Computed values

Sc2BiO (space group No. 129) was studied in anisotropic Eliashberg theory in r²SCAN, where its superconducting temperature by anisotropic Eliashberg theory in r2SCAN equals 0.2 K.

Within DFT (r2SCAN), YTaGe (space group No. 129) is found to have a density of 8.98 g/cm³, an energy above competing phases of 4 meV/atom, a cohesive energy of 6.02 eV/atom and a states at Fermi level of 0.31 per eV per atom.

Within r²SCAN+rVV10, Rb3TlO3 (space group No. 14) is found to have a bulk modulus of 36 GPa.

Within hybrid DFT (HSE06), CaTb2S4 (space group No. 227) (remark: 4f levels left out) is found to have a calculated band gap of 3.42 eV.

Within DFT (PBEsol), Sc5Mg4 (space group No. 139) is found to have a largest atomic moment of 0.25 μB, a magnetisation of 0.08 T, a size of the spin polarisation at Fermi level of 30 % and a lead of parallel spins over the best other order of 4 meV per magnetic atom.

Zr2Co2Ga (space group No. 71) was studied in DFT (r2SCAN), where its bulk modulus equals 142 GPa.

tungsten(VI) oxide (space group No. 14) was studied in DFT (r2SCAN), where its change of the mean refractive index with pressure equals 20.26 10⁻³ per GPa, its largest stress-optic coefficient equals 82.03 per TPa, its largest acousto-optic figure of merit for longitudinal sound equals 137.37 10⁻¹⁵ s³/kg and its largest Brillouin figure n⁷p²/ρv equals 2846.7 10⁻⁹ m² s/kg.

ordered Mg0.5Zn0.5S (space group No. 122) was studied in hybrid DFT (HSE06), where its formation energy equals -1.26 eV per atom.